First-principles data

Calculations on a Ge–Ga defect pair (Ge_Zr–Ga_Zr) in m-ZrO₂ (charge 0, spin 1/2, about C1 symmetry, nucleus: Zr with 7 O at 2.07 to 2.24 Å, 3.89 Å from the atom with the most spin) with DD-PBE0 on HSE06 geometries (remark: a lower, rearranged state exists) yield a quadrupole coupling eQVzz/h of ⁹¹Zr of -31.1 MHz and a net spin on the atom (in its Voronoi cell) of 0.000 electrons. With PBEsol on HSE06 geometries, we obtain for a Ga–F defect pair (Ga_Hf–F_O) in ordered Hf₀.₅Zr₀.₅O₂ (Pc) (polar orthorhombic phase, Hf and Zr in alternate (001) planes, charge +1, spin 1/2, on the O site with 2 Hf and 1 Zr at a mean 2.11 Å, about C1 symmetry, nucleus: Zr with 7 O at 2.02 to 2.37 Å, 2.37 Å from the atom with the most spin) (remark: a lower, rearranged state exists) a quadrupole coupling eQVzz/h of ⁹¹Zr of -39.3 MHz and a net spin on the atom (in its Voronoi cell) of -0.009 electrons.